Zr3Pb (Cmcm) by DFT (r2SCAN) (remark: without LO-TO splitting) => maximum zone-center phonon frequency (no LO-TO splitting) 197 cm-1
Ta4Cr3 (I4/mmm) by DFT (LDA) => calculated band gap 0.0 eV
Cs2SrPb2Se2S2 (C2/m) by DFT-PBEsol => lowest optical phonon frequency at Γ (imaginary shown as negative) 25.89 cm-1, mean high-frequency relative permittivity 6.007, polarization-averaged long-wavelength refractive index 2.451
Ta4Au (Fmmm) by DFT-PBEsol => calculated band gap 0.0 eV
GaBiSe (P2_1/m) by HSE06+D3(BJ) => K0 26 GPa
HfZrCSe (P-6m2) by DFT (r2SCAN) => phonon-induced electrical resistivity parallel to the basal plane at 300 K 14.63 μΩ·cm, phonon-induced electrical resistivity in the c direction at 300 K 31.98 μΩ·cm, e-ph coupling constant 0.160, electron mean free path at 300 K 20.37 nm
Ga3Al2N4P (R3m), +1% biaxial strain in the (10-10) plane, other dimensions held by DFT-PBEsol => calculated band gap 0.0 eV
SrAg4P2 (R-3m) by hybrid DFT (HSE06) => calculated band gap 0.0 eV
Sc4SnSiO4 (Cmmm) by hybrid DFT (HSE06) => density of electronic states g(E) within roughly 0.4 eV on either side of the Fermi level 0.130 states/eV per atom, highest Γ-point phonon frequency of the simulation cell 719.6 cm-1
TaNb2Mo3Al2 (C2) by DFT-PBEsol (remark: without LO-TO splitting) => maximum zone-center phonon frequency (no LO-TO splitting) 325 cm-1
LuYInGa (P4mm) by MACE-MPA-0 (machine-learned potential) (remark: doubtful: it relaxed to a cell whose proportions differ from the given one's by over 8%) => GH 19.80 GPa, isotropic Young's modulus in the Voigt–Reuss–Hill (VRH) scheme 53.57 GPa, single-crystal elastic constant C11 75.73 GPa, single-crystal elastic constant C12 50.41 GPa, single-crystal elastic constant C13 56.12 GPa, single-crystal elastic constant C33 69.41 GPa
Sn2HfSiO8 (Cmmm) by hybrid DFT (HSE06) => calculated min. direct gap 4.096 eV